First-principles data

According to r²SCAN+rVV10, the etch step (*O)2SiF2 + HCl(g) → (*O)SiClF2 + *OH (HCl breaking the Si-O back bond) on α-quartz SiO2(0001) with 9.7 F per nm² (1.44 nm² cell) has a change in the cell's outward dipole (at the transition state, from the surface before the step) of -0.18 e Å and a change in the cell's outward dipole (with the products adsorbed, from the surface before the step) of 0.04 e Å. At the r²SCAN+rVV10 level, the etch step (*Si)2(*SiH)SnF + HF(g) + H2O(g) → (*Si)2SnF2 + *SiH2 + H2O(g) (HF breaking the Sn-Si dimer bond, with H2O as the proton's relay; Sn in place of the reacting Si atom) on hydrogen-passivated Si(100)-2×1 surface with one hydrogen atom on each dimer atom (1.18 nm² cell) shows a change in the cell's outward dipole (at the transition state, from the surface before the step) of 0.33 e Å, a Hirshfeld charge of the reacting Sn atom (at the transition state) of 0.39 e, a Hirshfeld charge of the reacting Si atom (at the transition state) of -0.03 e, a Hirshfeld charge of the reacting F atom (at the transition state) of -0.22 e, a Hirshfeld charge of the reacting O atom (at the transition state) of -0.13 e and a change in the cell's outward dipole (after the step, with any gaseous product gone, from the surface before the step) of -0.08 e Å.